First-principles data

| crystal | symmetry | functional | result |
|---|---|---|---|
| Li2PdCl6 | R-3 | HSE06+D3, of the electrons alone, at long wavelengths | optical index n 1.983; linear birefringence 0.124 |
| ScGaO3 (scandium gallium oxide) | P6_3cm | r2SCAN, of the electrons alone, at long wavelengths | optical index n 2.042; linear birefringence 0.015 |
| CHA-type SiO2 with 10 S bridges | - | PBE perturbation theory | real part of the refractive index 1.616 |
| CsAlSe2 (cesium aluminum selenide) | C2/c | r2SCAN, of the electrons alone, at long wavelengths | optical index n 1.905; linear birefringence 0.176 |
| Cs2ZnO2 (cesium zinc oxide) | Ibam | r2SCAN, of the electrons alone, at long wavelengths | optical index n 1.881; linear birefringence 0.064 |
| LAU-framework SiGeO4 with 1 bridging S atoms | - | PBE perturbation theory | real part of the refractive index 1.499 |
| cubic double perovskite Sr2AlTaO6 | - | r2SCAN, of the electrons alone | optical index n 2.004; linear birefringence 0.000 |